First-principles data

At the ωB97X-D3(BJ) level, gaseous Pt(CH3)3(PH2) (remark: a species has a lower, rearranged form) shows a dipole moment of 1.17 D.
At the ωB97M-V without VV10//ωB97X-D3(BJ) level, gaseous Zr(OMe)4(SMe2) (name: (dimethyl sulfide)tetramethoxozirconium) shows a dipole moment of 2.21 D.
At the ωB97M-V without VV10//ωB97X-D3(BJ) level, gaseous NbCl5(py) (name: pentachloro(pyridine)niobium) shows a dipole moment of 6.33 D.
At the ωB97X-D3(BJ) level, gaseous Al(CH3)(PH2)Cl shows a dipole moment of 2.00 D.